Calculated properties

AuPdZn [I4mm], +1.5% biaxial strain in the (001) plane; LDA; N(E) within ~0.2 eV of EF 0.331 states/eV per atom; mean carrier speed at the Fermi energy 8.210 10⁵ m/s; E_strained − E_unstrained 1.246 meV/atom; direction-averaged in-plane stress σip (positive for tension) 1.044 GPa
TaAg2 [Cmcm]; HSE; E_f 0.47 eV atom⁻¹
GeNbSi3Ti [C2]; r²SCAN; intrinsic resistivity at 300 K 12.6 micro-ohm cm
H6Li2O6Pt [P-3]; SCAN+rVV10; volume 7.1 Å^3/atom
HfMgPtZn [F-43m], -0.75% biaxial strain in the (001) plane; MACE-MPA-0 (machine-learned potential) (remark: without LO-TO splitting); highest-frequency Γ mode without LO–TO splitting 261 cm^-1
BrINbS2 [P-1]; DD-PBE0; calculated min. direct gap 2.526 eV
FeSn2 [Fmmm]; r²SCAN; net magnetization 0.00 μB/atom
BiO6PbPt [P312], +2.4% biaxial strain in the (0001) plane, other dimensions held; r²SCAN; N(E) within ~0.2 eV of EF 0.376 states/eV per atom; E_strained − E_unstrained 15.24 meV/atom; direction-averaged in-plane stress σip (positive for tension) 6.864 GPa
GaS3Sb [R3c]; PET-OMat-S (machine-learned potential) (remark: doubtful: the cell is unstable against strain in DFT); C11 52.91 GPa; C12 68.36 GPa; C13 9.75 GPa; C33 42.20 GPa; C44 -4.08 GPa
N2ScZr [P4/mmm], -0.5% uniaxial strain along [110]; GGA-PBEsol; volume 11.4 Å^3/atom
wurtzite boron arsenide, -0.5% biaxial strain in the (10-10) plane; BEEF-vdW; E_strained − E_unstrained 0.785 meV/atom; direction-averaged in-plane stress σip (positive for tension) -1.762 GPa
ordered W0.5Mo1.5Nb [P4/mmm]; HSE (remark: doubtful: it includes the strain energy of another functional's geometry); E_f -0.12 eV atom⁻¹
tellurium disulfide [R-3m]; evGW0@r²SCAN; calculated bandgap 0.74 eV
HfO6TiZr [P3m1]; rVV10; E_f -3.21 eV atom⁻¹
MgAg2GeS4 [I-4]; r²SCAN; volumetric mass density 4.104 g/cm^3; mean nearest-neighbor separation 2.338 angstrom; lattice parameter a 5.747 angstrom; length of lattice vector c 10.80 angstrom; average distance from the Ge site to its 4 nearest neighbors 2.229 angstrom
CoTiZn [Cmcm], on the lattice of ZrCoZn; MACE-MPA-0 (machine-learned potential); min. optical phonon freq. at Γ (imag. as negative) 80.79 cm^-1